compound; symmetry; functional; real part of the dielectric constant at a wavelength of 633 nm; imaginary part of the dielectric constant at a wavelength of 633 nm
Sn2Ga2In; I4/mmm; r2SCAN; -15; 46
AlAu4Ca; Cmcm; r2SCAN; -20; 14
Zn6Au2Sr; P4/mmm; r2SCAN; -14; 33
Sr4MgZn2; R-3m; r2SCAN; -3.8; 7.5
Co4GaS8; F-43m; r2SCAN; 10; 14
Al3CuSr; I4mm; r2SCAN; -1.9; 22
Zr8Cu3Zn; P4/mmm; r2SCAN; -0.35; 22
Sn6Cu6Ca; Immm; r2SCAN; -16; 30
ZrCr2SbO8; Cmmm; r2SCAN+U; 4.0; 0.41
Ag3Mg9Sr; C2/m; r2SCAN; -17; 12
AlAgV; P4/nmm; r2SCAN; 7.4; 22
Rh6SrAs4; P-6m2; r2SCAN; 6.4; 21